* Ni₃Si (Pm3̄m, cubic): optB88-vdW DOS near EF (about ±0.4 eV) 0.633 states/eV per atom